{"compound": "tetragonal Sr2PtPd3Ga4", "space_group": "P-4m2, #115", "system": "Pb_{Ga} (site 1 of 3), 1 of 16 replaced", "method": "DFT (PBEsol)", "substitution energy [eV]": 0.79}
{"compound": "tetragonal TaCuPt6", "space_group": "P4/mmm, #123", "method": "SevenNet-0 (machine-learned potential)", "volume [Å³/atom]": 15.5}